Relaxed structures from a DFT study of Si at the Σ9 (111)/(-1-15)[1-10] asymmetric tilt grain boundary in fcc Cu

They can include metastable forms and reference structures, such as a clean host or a free molecule. Learned potentials proposed many of the starting structures, and made any amorphous part.

A periodic cell (Cu215Si), relaxed in r2SCAN with the first 36 atoms held:
216
Lattice="7.5851 0 0 0 13.1378 0 0 6.1468 25.0538" pbc="T T T"
Cu 1.896 10.55 0.314
Cu 4.425 10.55 0.314
Cu 6.953 10.55 0.314
Cu 0.632 3.901 0.611
Cu 3.16 3.901 0.611
Cu 5.689 3.901 0.611
Cu 0.632 8.397 0.719
Cu 3.16 8.397 0.719
Cu 5.689 8.397 0.719
Cu 0.632 12.744 0.746
Cu 3.16 12.744 0.746
Cu 5.689 12.744 0.746
Cu 1.896 1.789 0.836
Cu 4.425 1.789 0.836
Cu 6.953 1.789 0.836
Cu 1.896 6.117 0.781
Cu 4.425 6.117 0.781
Cu 6.953 6.117 0.781
Cu 0.632 15.671 23.063
Cu 3.16 15.671 23.063
Cu 5.689 15.671 23.063
Cu 1.896 9.427 23.231
Cu 4.425 9.427 23.231
Cu 6.953 9.427 23.231
Cu 0.632 18.055 23.549
Cu 3.16 18.055 23.549
Cu 5.689 18.055 23.549
Cu 0.632 11.553 23.761
Cu 3.16 11.553 23.761
Cu 5.689 11.553 23.761
Cu 0.632 7.413 23.896
Cu 3.16 7.413 23.896
Cu 5.689 7.413 23.896
Cu 1.896 13.727 23.872
Cu 4.425 13.727 23.872
Cu 6.953 13.727 23.872
Cu 0.635 9.896 2.624
Cu 3.164 9.896 2.624
Cu 5.692 9.896 2.625
Cu 1.899 12.027 2.743
Cu 4.428 12.026 2.742
Cu 6.956 12.026 2.742
Cu 0.635 1.077 2.836
Cu 3.165 1.077 2.836
Cu 5.693 1.077 2.837
Cu 1.902 3.291 2.79
Cu 4.431 3.29 2.79
Cu 6.959 3.29 2.791
Cu 0.636 5.44 2.807
Cu 3.164 5.44 2.808
Cu 5.693 5.44 2.808
Cu 1.9 7.662 2.762
Cu 4.428 7.662 2.763
Cu 6.957 7.662 2.762
Cu 1.906 9.144 4.747
Cu 4.434 9.144 4.749
Cu 6.963 9.145 4.748
Cu 0.641 6.932 4.82
Cu 3.169 6.932 4.82
Cu 5.698 6.932 4.821
Cu 0.64 11.311 4.784
Cu 3.169 11.311 4.784
Cu 5.697 11.311 4.785
Cu 1.905 13.498 4.847
Cu 4.434 13.497 4.849
Cu 6.961 13.497 4.849
Cu 0.643 2.556 4.868
Cu 3.17 2.556 4.868
Cu 5.699 2.556 4.869
Cu 1.905 4.733 4.885
Cu 4.434 4.732 4.884
Cu 6.962 4.732 4.884
Cu 0.643 8.406 6.833
Cu 3.171 8.406 6.834
Cu 5.7 8.406 6.833
Cu 1.906 10.583 6.844
Cu 4.434 10.584 6.847
Cu 6.964 10.583 6.847
Cu 1.909 1.827 6.93
Cu 4.435 1.828 6.927
Cu 6.968 1.828 6.927
Cu 1.906 6.206 6.898
Cu 4.435 6.206 6.898
Cu 6.963 6.206 6.898
Cu 0.644 12.778 6.867
Cu 3.172 12.778 6.867
Cu 5.7 12.777 6.87
Cu 0.642 3.994 6.97
Cu 3.171 3.994 6.969
Cu 5.699 3.993 6.97
Cu 1.912 7.697 8.91
Cu 4.442 7.698 8.911
Cu 6.969 7.698 8.911
Cu 0.648 9.851 8.926
Cu 3.176 9.853 8.925
Cu 5.704 9.85 8.92
Cu 1.914 12.058 8.877
Cu 4.438 12.061 8.884
Cu 6.975 12.061 8.884
Cu 0.647 5.476 8.956
Cu 3.175 5.476 8.956
Cu 5.704 5.476 8.956
Cu 0.652 14.249 8.973
Cu 3.176 14.249 8.973
Cu 5.707 14.252 8.956
Cu 1.912 3.243 9.093
Cu 4.44 3.242 9.093
Cu 6.97 3.242 9.093
Cu 0.649 7.017 10.941
Cu 3.183 7.017 10.94
Cu 5.708 7.019 10.939
Cu 0.663 11.344 10.896
Cu 3.175 11.344 10.896
Cu 5.711 11.347 10.875
Cu 1.912 4.743 10.998
Cu 4.438 4.741 11
Cu 6.969 4.742 11
Cu 1.916 13.52 10.975
Cu 4.457 13.549 10.959
Cu 6.959 13.548 10.96
Cu 1.919 9.204 11.075
Cu 4.452 9.231 11.096
Cu 6.972 9.23 11.095
Cu 0.651 15.727 11.411
Cu 3.174 15.726 11.409
Cu 5.705 15.738 11.405
Cu 0.644 5.557 12.902
Cu 3.169 5.556 12.901
Cu 5.699 5.564 12.899
Si 1.918 11.869 12.861
Cu 4.452 11.883 12.863
Cu 6.968 11.884 12.862
Cu 1.91 7.739 13.015
Cu 4.434 7.744 13.014
Cu 6.971 7.745 13.014
Cu 1.916 14.339 13.224
Cu 4.457 14.383 13.221
Cu 6.961 14.383 13.221
Cu 0.656 9.896 13.546
Cu 3.17 9.895 13.542
Cu 5.707 9.866 13.556
Cu 1.907 3.595 13.701
Cu 4.436 3.621 13.722
Cu 6.963 3.62 13.72
Cu 0.663 12.727 14.709
Cu 3.17 12.729 14.709
Cu 5.71 12.748 14.724
Cu 1.905 6.111 14.876
Cu 4.432 6.118 14.874
Cu 6.962 6.119 14.875
Cu 1.916 8.513 15.32
Cu 4.439 8.521 15.319
Cu 6.977 8.522 15.319
Cu 0.648 15.131 15.269
Cu 3.178 15.132 15.269
Cu 5.705 15.137 15.273
Cu 1.913 10.889 15.812
Cu 4.445 10.904 15.782
Cu 6.966 10.905 15.782
Cu 0.641 4.33 15.94
Cu 3.169 4.33 15.939
Cu 5.698 4.334 15.942
Cu 1.913 13.432 16.717
Cu 4.436 13.431 16.709
Cu 6.975 13.43 16.71
Cu 0.644 6.886 16.833
Cu 3.171 6.886 16.832
Cu 5.7 6.891 16.83
Cu 0.644 9.28 17.361
Cu 3.176 9.279 17.361
Cu 5.702 9.284 17.36
Cu 1.907 15.83 17.359
Cu 4.435 15.831 17.36
Cu 6.964 15.83 17.361
Cu 0.641 11.659 17.907
Cu 3.173 11.658 17.907
Cu 5.699 11.661 17.908
Cu 1.904 5.115 18.008
Cu 4.432 5.117 18.007
Cu 6.96 5.117 18.007
Cu 0.643 14.162 18.763
Cu 3.172 14.162 18.763
Cu 5.7 14.159 18.759
Cu 1.907 7.62 18.881
Cu 4.435 7.621 18.88
Cu 6.963 7.622 18.881
Cu 1.903 9.994 19.428
Cu 4.431 9.994 19.427
Cu 6.96 9.995 19.427
Cu 0.639 16.584 19.41
Cu 3.168 16.584 19.41
Cu 5.695 16.583 19.411
Cu 1.903 12.395 19.945
Cu 4.431 12.395 19.946
Cu 6.96 12.395 19.946
Cu 0.636 5.84 20.054
Cu 3.165 5.84 20.055
Cu 5.693 5.84 20.054
Cu 1.904 14.948 20.83
Cu 4.433 14.947 20.829
Cu 6.96 14.948 20.83
Cu 0.638 8.381 21.019
Cu 3.167 8.381 21.02
Cu 5.694 8.382 21.017
Cu 0.632 10.77 21.457
Cu 3.16 10.769 21.457
Cu 5.688 10.77 21.456
Cu 1.897 17.278 21.503
Cu 4.426 17.277 21.504
Cu 6.954 17.279 21.503
Cu 0.639 13.17 21.899
Cu 3.166 13.169 21.899
Cu 5.695 13.169 21.899
Cu 1.897 6.529 22.045
Cu 4.426 6.529 22.046
Cu 6.953 6.53 22.045

A periodic cell (Cu215Si), relaxed in r2SCAN with the first 36 atoms held:
216
Lattice="7.5851 0 0 0 13.1378 0 0 6.1468 25.0538" pbc="T T T"
Cu 1.896 10.55 0.314
Cu 4.425 10.55 0.314
Cu 6.953 10.55 0.314
Cu 0.632 3.901 0.611
Cu 3.16 3.901 0.611
Cu 5.689 3.901 0.611
Cu 0.632 8.397 0.719
Cu 3.16 8.397 0.719
Cu 5.689 8.397 0.719
Cu 0.632 12.744 0.746
Cu 3.16 12.744 0.746
Cu 5.689 12.744 0.746
Cu 1.896 1.789 0.836
Cu 4.425 1.789 0.836
Cu 6.953 1.789 0.836
Cu 1.896 6.117 0.781
Cu 4.425 6.117 0.781
Cu 6.953 6.117 0.781
Cu 0.632 15.671 23.063
Cu 3.16 15.671 23.063
Cu 5.689 15.671 23.063
Cu 1.896 9.427 23.231
Cu 4.425 9.427 23.231
Cu 6.953 9.427 23.231
Cu 0.632 18.055 23.549
Cu 3.16 18.055 23.549
Cu 5.689 18.055 23.549
Cu 0.632 11.553 23.761
Cu 3.16 11.553 23.761
Cu 5.689 11.553 23.761
Cu 0.632 7.413 23.896
Cu 3.16 7.413 23.896
Cu 5.689 7.413 23.896
Cu 1.896 13.727 23.872
Cu 4.425 13.727 23.872
Cu 6.953 13.727 23.872
Cu 0.636 9.896 2.624
Cu 3.165 9.896 2.624
Cu 5.692 9.896 2.625
Cu 1.9 12.027 2.744
Cu 4.428 12.027 2.744
Cu 6.956 12.027 2.744
Cu 0.636 1.078 2.837
Cu 3.164 1.079 2.837
Cu 5.692 1.079 2.837
Cu 1.902 3.29 2.791
Cu 4.43 3.29 2.792
Cu 6.958 3.29 2.791
Cu 0.636 5.439 2.808
Cu 3.165 5.439 2.807
Cu 5.693 5.439 2.807
Cu 1.901 7.662 2.763
Cu 4.429 7.662 2.762
Cu 6.957 7.661 2.762
Cu 1.906 9.144 4.747
Cu 4.434 9.144 4.748
Cu 6.963 9.144 4.746
Cu 0.641 6.932 4.819
Cu 3.171 6.93 4.821
Cu 5.698 6.931 4.821
Cu 0.64 11.312 4.787
Cu 3.169 11.311 4.786
Cu 5.698 11.311 4.786
Cu 1.905 13.499 4.849
Cu 4.434 13.499 4.848
Cu 6.962 13.498 4.849
Cu 0.642 2.556 4.87
Cu 3.171 2.556 4.872
Cu 5.699 2.557 4.871
Cu 1.906 4.732 4.883
Cu 4.433 4.732 4.885
Cu 6.962 4.732 4.883
Cu 0.644 8.406 6.832
Cu 3.17 8.406 6.831
Cu 5.702 8.407 6.831
Cu 1.907 10.582 6.848
Cu 4.436 10.581 6.848
Cu 6.964 10.582 6.848
Cu 1.909 1.827 6.933
Cu 4.437 1.827 6.932
Cu 6.966 1.827 6.933
Cu 1.907 6.206 6.897
Cu 4.435 6.204 6.901
Cu 6.963 6.207 6.897
Cu 0.644 12.779 6.87
Cu 3.173 12.778 6.869
Cu 5.701 12.778 6.869
Cu 0.643 3.993 6.968
Cu 3.171 3.996 6.971
Cu 5.7 3.995 6.97
Cu 1.91 7.697 8.911
Cu 4.442 7.701 8.896
Cu 6.973 7.698 8.912
Cu 0.647 9.848 8.927
Cu 3.176 9.847 8.926
Cu 5.705 9.847 8.927
Cu 1.914 12.061 8.88
Cu 4.442 12.06 8.88
Cu 6.97 12.061 8.88
Cu 0.648 5.473 8.95
Cu 3.172 5.475 8.961
Cu 5.708 5.475 8.962
Cu 3.179 14.25 8.975
Cu 5.705 14.25 8.975
Cu 0.65 14.251 8.977
Cu 1.913 3.247 9.095
Cu 4.44 3.244 9.088
Cu 6.968 3.246 9.096
Cu 0.651 7.006 10.945
Cu 3.191 7.035 10.924
Cu 5.695 7.035 10.925
Cu 0.653 11.349 10.881
Cu 3.18 11.347 10.881
Cu 5.71 11.347 10.881
Cu 1.902 4.736 11.017
Cu 4.441 4.734 10.995
Cu 6.982 4.734 11.018
Cu 1.921 13.524 10.972
Cu 4.445 13.525 10.972
Cu 6.971 13.524 10.971
Cu 1.915 9.237 11.109
Cu 4.446 9.244 11.113
Cu 6.976 9.238 11.113
Cu 0.649 15.689 11.367
Cu 3.181 15.717 11.392
Cu 5.703 15.715 11.39
Si 0.645 5.578 12.886
Cu 3.181 5.571 12.889
Cu 5.695 5.572 12.889
Cu 1.916 11.875 12.872
Cu 4.443 11.866 12.875
Cu 6.97 11.876 12.872
Cu 1.905 7.735 13.013
Cu 4.438 7.74 13.014
Cu 6.974 7.733 13.014
Cu 1.915 14.38 13.221
Cu 4.445 14.368 13.221
Cu 6.973 14.379 13.22
Cu 3.173 9.859 13.55
Cu 5.71 9.857 13.546
Cu 0.648 9.871 13.56
Cu 1.895 3.641 13.694
Cu 4.435 3.617 13.705
Cu 6.974 3.639 13.693
Cu 0.649 12.752 14.723
Cu 3.177 12.755 14.723
Cu 5.707 12.756 14.724
Cu 1.896 6.098 14.86
Cu 4.438 6.111 14.871
Cu 6.978 6.096 14.861
Cu 1.917 8.511 15.324
Cu 4.443 8.511 15.32
Cu 6.968 8.51 15.325
Cu 0.647 15.146 15.264
Cu 3.172 15.15 15.261
Cu 5.708 15.152 15.261
Cu 1.909 10.902 15.758
Cu 4.438 10.903 15.755
Cu 6.966 10.902 15.76
Cu 0.643 4.324 15.977
Cu 3.174 4.335 15.953
Cu 5.697 4.335 15.954
Cu 1.909 13.438 16.715
Cu 4.439 13.445 16.713
Cu 6.968 13.44 16.715
Cu 0.646 6.884 16.835
Cu 3.17 6.882 16.824
Cu 5.706 6.88 16.825
Cu 0.644 9.285 17.353
Cu 3.174 9.285 17.352
Cu 5.699 9.283 17.353
Cu 1.91 15.828 17.366
Cu 4.435 15.832 17.365
Cu 6.961 15.828 17.366
Cu 0.64 11.659 17.896
Cu 3.169 11.66 17.894
Cu 5.696 11.659 17.893
Cu 1.907 5.119 18.016
Cu 4.433 5.12 18.015
Cu 6.959 5.119 18.016
Cu 0.643 14.161 18.765
Cu 3.17 14.16 18.765
Cu 5.698 14.161 18.766
Cu 1.908 7.624 18.878
Cu 4.435 7.621 18.873
Cu 6.963 7.624 18.878
Cu 1.902 9.996 19.42
Cu 4.429 9.994 19.421
Cu 6.957 9.996 19.42
Cu 0.639 16.585 19.414
Cu 3.168 16.584 19.415
Cu 5.696 16.585 19.415
Cu 1.901 12.393 19.942
Cu 4.429 12.391 19.941
Cu 6.957 12.393 19.941
Cu 0.636 5.844 20.055
Cu 3.165 5.843 20.057
Cu 5.693 5.844 20.057
Cu 1.903 14.948 20.832
Cu 4.431 14.948 20.832
Cu 6.96 14.949 20.831
Cu 0.638 8.382 21.015
Cu 3.167 8.38 21.015
Cu 5.694 8.382 21.017
Cu 0.628 10.768 21.454
Cu 3.157 10.767 21.454
Cu 5.685 10.769 21.453
Cu 1.897 17.279 21.505
Cu 4.426 17.279 21.506
Cu 6.955 17.279 21.505
Cu 0.637 13.168 21.897
Cu 3.166 13.167 21.898
Cu 5.694 13.168 21.897
Cu 1.897 6.531 22.045
Cu 4.425 6.531 22.046
Cu 6.955 6.531 22.046

A periodic cell (Cu215Si), relaxed in r2SCAN with the first 36 atoms held:
216
Lattice="7.5851 0 0 0 13.1378 0 0 6.1468 25.0538" pbc="T T T"
Cu 1.896 10.55 0.314
Cu 4.425 10.55 0.314
Cu 6.953 10.55 0.314
Cu 0.632 3.901 0.611
Cu 3.16 3.901 0.611
Cu 5.689 3.901 0.611
Cu 0.632 8.397 0.719
Cu 3.16 8.397 0.719
Cu 5.689 8.397 0.719
Cu 0.632 12.744 0.746
Cu 3.16 12.744 0.746
Cu 5.689 12.744 0.746
Cu 1.896 1.789 0.836
Cu 4.425 1.789 0.836
Cu 6.953 1.789 0.836
Cu 1.896 6.117 0.781
Cu 4.425 6.117 0.781
Cu 6.953 6.117 0.781
Cu 0.632 15.671 23.063
Cu 3.16 15.671 23.063
Cu 5.689 15.671 23.063
Cu 1.896 9.427 23.231
Cu 4.425 9.427 23.231
Cu 6.953 9.427 23.231
Cu 0.632 18.055 23.549
Cu 3.16 18.055 23.549
Cu 5.689 18.055 23.549
Cu 0.632 11.553 23.761
Cu 3.16 11.553 23.761
Cu 5.689 11.553 23.761
Cu 0.632 7.413 23.896
Cu 3.16 7.413 23.896
Cu 5.689 7.413 23.896
Cu 1.896 13.727 23.872
Cu 4.425 13.727 23.872
Cu 6.953 13.727 23.872
Cu 0.636 9.901 2.622
Cu 3.164 9.901 2.623
Cu 5.693 9.902 2.622
Cu 1.9 12.034 2.741
Cu 4.428 12.033 2.742
Cu 6.957 12.034 2.741
Cu 0.635 1.087 2.831
Cu 3.165 1.087 2.833
Cu 5.691 1.087 2.833
Cu 1.901 3.3 2.789
Cu 4.431 3.3 2.789
Cu 6.959 3.3 2.789
Cu 0.636 5.45 2.812
Cu 3.164 5.449 2.811
Cu 5.693 5.449 2.811
Cu 1.899 7.668 2.765
Cu 4.428 7.669 2.764
Cu 6.957 7.669 2.764
Cu 4.435 9.155 4.748
Cu 0.641 6.947 4.829
Cu 3.169 6.944 4.825
Cu 5.699 6.944 4.824
Cu 1.906 9.155 4.752
Cu 6.964 9.156 4.751
Cu 0.642 11.322 4.78
Cu 3.168 11.322 4.781
Cu 5.7 11.323 4.781
Cu 1.906 13.514 4.835
Cu 4.434 13.511 4.84
Cu 6.962 13.513 4.835
Cu 0.643 2.572 4.865
Cu 3.172 2.572 4.865
Cu 5.7 2.572 4.865
Cu 1.905 4.747 4.889
Cu 4.435 4.746 4.888
Cu 6.963 4.746 4.889
Cu 3.175 8.422 6.837
Cu 5.702 8.421 6.837
Cu 1.907 10.601 6.85
Cu 4.437 10.602 6.836
Cu 0.646 12.803 6.844
Cu 1.912 1.851 6.92
Cu 4.44 1.851 6.921
Cu 6.966 1.851 6.92
Cu 1.908 6.226 6.905
Cu 4.437 6.225 6.904
Cu 6.965 6.226 6.905
Cu 0.645 8.429 6.851
Cu 6.967 10.6 6.85
Cu 3.17 12.801 6.852
Cu 5.707 12.802 6.852
Cu 0.644 4.015 6.977
Cu 3.173 4.015 6.976
Cu 5.701 4.015 6.976
Cu 4.445 12.093 8.842
Cu 1.914 7.722 8.924
Cu 4.443 7.712 8.924
Cu 6.971 7.723 8.925
Cu 3.193 9.857 8.916
Cu 5.694 9.856 8.917
Cu 1.907 12.096 8.859
Cu 6.983 12.097 8.861
Cu 0.648 5.505 8.966
Cu 3.175 5.503 8.966
Cu 5.705 5.505 8.966
Cu 0.652 9.875 8.964
Cu 0.65 14.299 8.951
Cu 3.179 14.281 8.957
Cu 5.707 14.279 8.958
Cu 1.915 3.272 9.1
Cu 4.441 3.269 9.098
Cu 6.966 3.273 9.102
Si 0.655 11.399 10.829
Cu 3.188 11.391 10.827
Cu 5.706 11.392 10.827
Cu 1.912 4.776 11.002
Cu 4.44 4.77 11.003
Cu 6.969 4.778 11.003
Cu 0.653 7.071 10.958
Cu 3.177 7.069 10.958
Cu 5.713 7.069 10.959
Cu 1.913 13.564 10.954
Cu 4.446 13.566 10.951
Cu 6.98 13.563 10.955
Cu 4.449 9.284 11.146
Cu 1.912 9.308 11.164
Cu 6.985 9.31 11.167
Cu 0.649 15.761 11.425
Cu 3.176 15.751 11.418
Cu 5.709 15.751 11.414
Cu 1.904 11.839 12.81
Cu 4.446 11.847 12.83
Cu 6.987 11.837 12.811
Cu 0.642 5.57 12.907
Cu 3.172 5.569 12.907
Cu 5.698 5.569 12.908
Cu 1.909 7.753 13.039
Cu 4.436 7.753 13.037
Cu 6.963 7.753 13.04
Cu 4.446 14.346 13.213
Cu 1.918 14.357 13.219
Cu 6.973 14.356 13.22
Cu 3.181 9.879 13.633
Cu 5.705 9.877 13.632
Cu 1.906 3.611 13.711
Cu 4.435 3.604 13.702
Cu 6.964 3.611 13.712
Cu 0.65 9.871 13.67
Cu 0.652 12.71 14.699
Cu 3.174 12.707 14.69
Cu 5.714 12.706 14.69
Cu 1.904 6.103 14.888
Cu 4.432 6.106 14.887
Cu 6.961 6.104 14.889
Cu 0.648 15.116 15.261
Cu 3.177 15.114 15.256
Cu 5.703 15.113 15.258
Cu 1.919 8.494 15.362
Cu 4.444 8.498 15.359
Cu 6.97 8.494 15.363
Cu 1.912 10.892 15.797
Cu 4.439 10.894 15.795
Cu 6.967 10.892 15.797
Cu 0.639 4.312 15.94
Cu 3.168 4.311 15.936
Cu 5.695 4.311 15.936
Cu 1.912 13.414 16.698
Cu 4.439 13.411 16.692
Cu 6.966 13.414 16.698
Cu 0.644 6.871 16.852
Cu 3.171 6.871 16.852
Cu 5.699 6.871 16.852
Cu 0.646 9.274 17.382
Cu 3.174 9.273 17.382
Cu 5.702 9.274 17.382
Cu 1.907 15.812 17.352
Cu 4.433 15.81 17.351
Cu 6.961 15.812 17.352
Cu 0.64 11.653 17.913
Cu 3.169 11.653 17.913
Cu 5.697 11.653 17.913
Cu 1.903 5.096 18.009
Cu 4.43 5.095 18.007
Cu 6.959 5.096 18.008
Cu 0.642 14.147 18.752
Cu 3.171 14.146 18.752
Cu 5.697 14.146 18.752
Cu 1.906 7.613 18.896
Cu 4.434 7.613 18.895
Cu 6.962 7.613 18.895
Cu 1.903 9.99 19.438
Cu 4.431 9.99 19.438
Cu 6.959 9.99 19.438
Cu 0.637 16.568 19.405
Cu 3.167 16.568 19.406
Cu 5.694 16.569 19.406
Cu 1.901 12.391 19.951
Cu 4.429 12.391 19.95
Cu 6.958 12.391 19.95
Cu 0.635 5.826 20.054
Cu 3.164 5.826 20.054
Cu 5.691 5.826 20.053
Cu 1.903 14.94 20.824
Cu 4.431 14.94 20.825
Cu 6.959 14.939 20.824
Cu 0.637 8.378 21.03
Cu 3.166 8.378 21.03
Cu 5.694 8.378 21.029
Cu 0.632 10.769 21.46
Cu 3.16 10.769 21.461
Cu 5.688 10.769 21.461
Cu 1.897 17.269 21.502
Cu 4.426 17.27 21.503
Cu 6.954 17.269 21.502
Cu 0.637 13.169 21.901
Cu 3.166 13.168 21.902
Cu 5.693 13.169 21.901
Cu 1.897 6.522 22.044
Cu 4.426 6.522 22.045
Cu 6.954 6.522 22.044

A periodic cell (Cu215Si), relaxed in r2SCAN with the first 36 atoms held:
216
Lattice="7.5851 0 0 0 13.1378 0 0 6.1468 25.0538" pbc="T T T"
Cu 1.896 10.55 0.314
Cu 4.425 10.55 0.314
Cu 6.953 10.55 0.314
Cu 0.632 3.901 0.611
Cu 3.16 3.901 0.611
Cu 5.689 3.901 0.611
Cu 0.632 8.397 0.719
Cu 3.16 8.397 0.719
Cu 5.689 8.397 0.719
Cu 0.632 12.744 0.746
Cu 3.16 12.744 0.746
Cu 5.689 12.744 0.746
Cu 1.896 1.789 0.836
Cu 4.425 1.789 0.836
Cu 6.953 1.789 0.836
Cu 1.896 6.117 0.781
Cu 4.425 6.117 0.781
Cu 6.953 6.117 0.781
Cu 0.632 15.671 23.063
Cu 3.16 15.671 23.063
Cu 5.689 15.671 23.063
Cu 1.896 9.427 23.231
Cu 4.425 9.427 23.231
Cu 6.953 9.427 23.231
Cu 0.632 18.055 23.549
Cu 3.16 18.055 23.549
Cu 5.689 18.055 23.549
Cu 0.632 11.553 23.761
Cu 3.16 11.553 23.761
Cu 5.689 11.553 23.761
Cu 0.632 7.413 23.896
Cu 3.16 7.413 23.896
Cu 5.689 7.413 23.896
Cu 1.896 13.727 23.872
Cu 4.425 13.727 23.872
Cu 6.953 13.727 23.872
Cu 0.636 9.894 2.626
Cu 3.164 9.893 2.626
Cu 5.692 9.893 2.626
Cu 1.899 12.024 2.746
Cu 4.428 12.023 2.745
Cu 6.955 12.023 2.746
Cu 0.635 1.072 2.84
Cu 3.164 1.073 2.84
Cu 5.692 1.073 2.84
Cu 1.902 3.285 2.793
Cu 4.43 3.285 2.792
Cu 6.958 3.285 2.793
Cu 0.636 5.435 2.805
Cu 3.164 5.436 2.805
Cu 5.693 5.436 2.805
Cu 1.9 7.66 2.761
Cu 4.428 7.66 2.762
Cu 6.957 7.659 2.761
Cu 1.905 9.14 4.748
Cu 4.433 9.14 4.749
Cu 6.961 9.14 4.748
Cu 0.641 6.926 4.817
Cu 3.169 6.927 4.817
Cu 5.698 6.927 4.817
Cu 0.639 11.306 4.79
Cu 3.168 11.305 4.79
Cu 5.696 11.306 4.791
Cu 0.642 2.547 4.872
Cu 3.17 2.547 4.872
Cu 5.699 2.547 4.872
Cu 1.905 4.726 4.881
Cu 4.433 4.725 4.88
Cu 6.961 4.726 4.881
Cu 1.905 13.489 4.856
Cu 4.433 13.489 4.856
Cu 6.961 13.489 4.856
Cu 0.641 8.399 6.829
Cu 3.169 8.4 6.831
Cu 5.698 8.401 6.831
Cu 1.907 1.815 6.938
Cu 4.435 1.816 6.936
Cu 6.964 1.815 6.938
Cu 1.905 6.2 6.893
Cu 4.434 6.199 6.891
Cu 6.962 6.2 6.892
Cu 1.905 10.575 6.853
Cu 4.433 10.575 6.856
Cu 6.962 10.575 6.853
Cu 0.642 12.767 6.882
Cu 3.171 12.767 6.883
Cu 5.698 12.767 6.884
Cu 0.641 3.984 6.963
Cu 3.17 3.984 6.963
Cu 5.698 3.984 6.964
Cu 0.645 5.464 8.945
Cu 3.175 5.464 8.945
Cu 5.703 5.464 8.946
Cu 1.91 7.69 8.905
Cu 4.439 7.69 8.902
Cu 6.967 7.69 8.904
Cu 0.645 9.839 8.928
Cu 3.173 9.841 8.933
Cu 5.703 9.841 8.932
Cu 1.913 12.045 8.901
Cu 4.44 12.043 8.906
Cu 6.968 12.044 8.901
Cu 0.648 14.234 8.985
Cu 3.179 14.235 8.984
Cu 5.703 14.235 8.983
Cu 1.911 3.229 9.084
Cu 4.44 3.23 9.086
Cu 6.968 3.229 9.085
Cu 0.65 7.002 10.925
Cu 3.179 7 10.924
Cu 5.706 7 10.924
Cu 0.654 11.326 10.911
Cu 3.176 11.328 10.921
Cu 5.715 11.328 10.921
Cu 1.911 4.726 10.986
Cu 4.441 4.724 10.988
Cu 6.969 4.727 10.986
Cu 1.917 13.513 10.982
Cu 4.443 13.513 10.988
Cu 6.968 13.513 10.982
Cu 1.917 9.212 11.097
Cu 4.445 9.213 11.093
Cu 6.973 9.213 11.098
Cu 0.649 15.715 11.397
Cu 3.176 15.712 11.402
Cu 5.708 15.713 11.405
Cu 0.644 5.538 12.887
Cu 3.171 5.535 12.888
Cu 5.702 5.536 12.888
Cu 1.904 11.87 12.929
Cu 4.445 11.872 12.908
Cu 6.987 11.868 12.928
Cu 1.916 7.699 12.997
Cu 4.439 7.701 12.995
Cu 6.963 7.698 12.996
Cu 1.917 14.375 13.227
Cu 4.447 14.374 13.226
Cu 6.979 14.372 13.228
Cu 0.648 9.797 13.46
Cu 3.182 9.826 13.484
Cu 5.7 9.825 13.482
Cu 1.907 3.613 13.731
Cu 4.437 3.614 13.722
Cu 6.967 3.611 13.728
Si 0.651 12.793 14.741
Cu 3.186 12.786 14.745
Cu 5.704 12.785 14.744
Cu 1.903 6.109 14.865
Cu 4.433 6.109 14.864
Cu 6.963 6.108 14.865
Cu 1.913 8.521 15.295
Cu 4.443 8.515 15.295
Cu 6.971 8.519 15.295
Cu 0.649 15.131 15.281
Cu 3.19 15.168 15.285
Cu 5.693 15.165 15.284
Cu 1.898 10.921 15.708
Cu 4.439 10.903 15.729
Cu 6.978 10.919 15.708
Cu 0.641 4.331 15.949
Cu 3.169 4.348 15.958
Cu 5.699 4.346 15.957
Cu 1.903 13.437 16.726
Cu 6.98 13.436 16.727
Cu 4.443 13.45 16.737
Cu 0.644 6.889 16.817
Cu 3.171 6.894 16.817
Cu 5.702 6.895 16.818
Cu 0.645 9.288 17.329
Cu 3.171 9.295 17.326
Cu 5.706 9.297 17.328
Cu 1.909 15.84 17.373
Cu 4.437 15.844 17.378
Cu 6.965 15.838 17.373
Cu 0.643 11.642 17.907
Cu 3.173 11.657 17.887
Cu 5.7 11.658 17.887
Cu 1.903 5.128 18.013
Cu 4.433 5.131 18.014
Cu 6.963 5.128 18.014
Cu 0.646 14.169 18.779
Cu 3.17 14.166 18.77
Cu 5.705 14.165 18.771
Cu 1.907 7.626 18.862
Cu 4.436 7.631 18.862
Cu 6.965 7.627 18.863
Cu 1.905 9.992 19.413
Cu 4.431 9.998 19.41
Cu 6.958 9.993 19.414
Cu 0.64 16.595 19.42
Cu 3.168 16.595 19.419
Cu 5.697 16.594 19.419
Cu 1.905 12.39 19.937
Cu 4.432 12.393 19.937
Cu 6.959 12.391 19.937
Cu 0.638 5.854 20.057
Cu 3.166 5.854 20.056
Cu 5.694 5.854 20.056
Cu 1.906 14.955 20.838
Cu 4.434 14.952 20.834
Cu 6.962 14.955 20.838
Cu 0.639 8.382 21.009
Cu 3.168 8.382 21.006
Cu 5.694 8.382 21.007
Cu 0.631 10.767 21.451
Cu 3.16 10.767 21.451
Cu 5.688 10.767 21.451
Cu 1.899 17.286 21.507
Cu 4.426 17.284 21.506
Cu 6.955 17.286 21.506
Cu 0.639 13.167 21.894
Cu 3.168 13.167 21.895
Cu 5.696 13.167 21.895
Cu 1.899 6.536 22.047
Cu 4.426 6.534 22.047
Cu 6.954 6.536 22.046
